DFT results

* N_O defect near the interface between amorphous HfO2 and the amorphous InGa3Zn2O8 beneath it, 1.9 Å into the amorphous HfO2 from interface 1, at a site bonded to 3 Hf + 1 Zn: DFT-r2SCAN (remark: one site in one model; a metastable level in HSE06; includes a wider rearrangement of the stack; the same calculation in HSE06 missed its lab check) transition level above valence band of amorphous InGa3Zn2O8 (+2/+1) 1.33 eV
* near-interfacial Cu_i defect in an a-Al2O3/a-InGa3Zn2O8 stack, 1.0 Å into the amorphous InGa3Zn2O8 from interface 2, bonded to 4 O at charge +3, bonded to 2 O at charge +1: TASK (remark: one site in one model; includes a wider rearrangement of the stack; the defect moves or rebonds away from this site; not converged with the cell's size) transition level above valence band of amorphous InGa3Zn2O8 (+2/+1) 1.60 eV